Computed values

1. K6Au2SeS3 in R3: PBEsol effective mass of electrons 0.49 m₀